P63/mmc Zr3Al3C5(0001)/P63mc ZnO(11-20), coincidence cell 3; r2SCAN+rVV10 with HSE06 band edges (remark: this method failed a lab check: a barrier's change between two metals on one substrate); n-type barrier height: -0.0442 eV; p-type barrier height: 2.57 eV
CaCdZrTiO6 (space group P42); r²SCAN; atomic volume: 12.0 Å3/atom
P63/mmc WSe2(0001) with a Pm-3m KMgF3(100) overlayer; r2SCAN+rVV10; separation work: 0.349 J/m²; shortest distance across the interface: 3.00 angstrom; dipole-induced potential shift at the interface: 0.0802 eV
F-43m SiC(111)B on Fm-3m ZrO2(111); r2SCAN+rVV10; separation work: 2.63 J/m²; shortest distance across the interface: 1.95 angstrom; dipole-induced potential shift at the interface: 1.83 eV